| Crystal | Symmetry | Method | Remark | Directionally averaged hole effective mass (harmonic mean) [m0] |
|---|---|---|---|---|
| MgZnIn$_{4}$O$_{8}$ | F$\bar{4}$3m, #216 | PBEsol | doubtful | 1.587 |